Calculated properties

| Compound | Space group | Theory | Remark | Result |
|---|---|---|---|---|
| N6 Zn1 | C2, no. 5 | optB88-vdW | - | hole mass (harmonic mean over directions) 1.638 m_e |
| Be1 Cd5 Te6 | R3, no. 146 | TASK | - | hole mass (harmonic mean over directions) 0.359 m_e |
| ordered In0.5Al0.5Cl3 | C2, no. 5 | SCAN | doubtful | hole mass (harmonic mean over directions) 2.383 m_e |
| Ca1 Ga2 O4 | Fd-3m, no. 227 | vdW-DF-C09 | - | hole mass (harmonic mean over directions) 3.443 m_e |
| Al1 Mg1 N1 S1 | P4/mmm, no. 123 | r2SCAN | - | hole mass (harmonic mean over directions) 0.336 m_e |
| Cs1 In1 S2 | I-4m2, no. 119 | mBJ | doubtful | hole mass (harmonic mean over directions) 1.727 m_e |
| Ca1 N6 | P21/m, no. 11 | r2SCAN | - | hole mass (harmonic mean over directions) 3.520 m_e; highest zone-centre vibration of the computed cell 2260 cm⁻¹ |
| As1 Ba1 Bi1 O6 Sr1 | R3, no. 146 | LDA | - | hole mass (harmonic mean over directions) 0.960 m_e |
| ZnSiN2 | P3m1 | mTASK | - | hole mass (harmonic mean over directions) 0.770 m_e |
| Cl1 I1 Na1 | P1, no. 1 | AM05 | - | hole mass (harmonic mean over directions) 0.951 m_e |
| ordered Mg0.4Cd0.2Zn0.4Te | I-4m2, no. 119 | PBEsol | - | hole mass (harmonic mean over directions) 0.280 m_e; shear modulus (Hill average) 15.73 GPa; Young's modulus (Hill average) 41.98 GPa; elastic constant C11 68.09 GPa; elastic constant C12 22.36 GPa |
| LiNbRhTl | F-43m | PBEsol | - | hole mass (harmonic mean over directions) 0.299 m_e; shear modulus (Hill average) 57.71 GPa; Young's modulus (Hill average) 153.5 GPa; elastic constant C11 198.8 GPa; elastic constant C12 126.9 GPa |
| RbTlPb2Cl6 | R3 | PBEsol | - | hole mass (harmonic mean over directions) 0.441 m_e; shear modulus (Hill average) 5.62 GPa; Young's modulus (Hill average) 15.52 GPa; elastic constant C11 34.53 GPa; elastic constant C12 23.48 GPa |
| Cl4 Cs1 In1 Rb2 | P2/m, no. 10 | r2SCAN | doubtful | hole mass (harmonic mean over directions) 2.435 m_e |
| Bi1 K1 Li2 | R-3m, no. 166 | PBEsol | doubtful: the gap is so narrow that the bands may be inverted | hole mass (harmonic mean over directions) 0.135 m_e |
| In2ScAl2N5 | R3m | r2SCAN | - | hole mass (harmonic mean over directions) 0.696 m_e |
| Mg4SiGeO8 | P3m1 | HLE17 | - | hole mass (harmonic mean over directions) 3.729 m_e |
| Ag1 In1 Mg1 Te3 | Cm, no. 8 | vdW-DF | doubtful: the gap is so narrow that the bands may be inverted | hole mass (harmonic mean over directions) 0.713 m_e |
| ordered Sr0.5Ca0.5Se3 | P-4, no. 81 | r2SCAN+SOC | doubtful | hole mass (harmonic mean over directions) 1.150 m_e |
| Cl4 Cs2 I2 Sn1 | I4/mmm, no. 139 | LDA | doubtful | hole mass (harmonic mean over directions) 0.913 m_e |
| Cl6 Po1 Rb2 | Fm-3m, no. 225 | LDA | - | hole mass (harmonic mean over directions) 1.566 m_e; shear modulus (Hill average) 9.97 GPa; Young's modulus (Hill average) 26.26 GPa; elastic constant C11 33.76 GPa; elastic constant C12 19.02 GPa |
| Lu1 O4 Sb1 | I41/a, no. 88 | PBEsol+U | doubtful | hole mass (harmonic mean over directions) 3.986 m_e |
| Br2 O1 Sn2 | C2/m, no. 12 | r2SCAN | - | hole mass (harmonic mean over directions) 0.736 m_e |
| CsLiSe | P-6m2 | PBEsol+D3 | doubtful | hole mass (harmonic mean over directions) 1.103 m_e |
| LiNbO3-type MgSiO3 | - | LDA | - | hole mass (harmonic mean over directions) 1.728 m_e |
| Ga5As4Sb | R3m | MGGAC | - | hole mass (harmonic mean over directions) 0.234 m_e |
| AgInSiTe4 | I-4 | r2SCAN | - | hole mass (harmonic mean over directions) 0.343 m_e |
| Cs2SrCdCl6 | Fm-3m | PBEsol | doubtful | hole mass (harmonic mean over directions) 1.752 m_e |
| Ge1 O6 Y2 Zn1 | R3, no. 146 | PBEsol | doubtful | hole mass (harmonic mean over directions) 1.863 m_e |
| Ag1 K1 O2 S2 Zn3 | Cm, no. 8 | r2SCAN | doubtful | hole mass (harmonic mean over directions) 0.800 m_e |
| ordered Y2Si1.5Ge0.5O7 | Pm, no. 6 | r2SCAN | doubtful | hole mass (harmonic mean over directions) 4.586 m_e |
| Mg1 S2 Te1 Zn2 | P3m1, no. 156 | r2SCAN | - | hole mass (harmonic mean over directions) 0.317 m_e |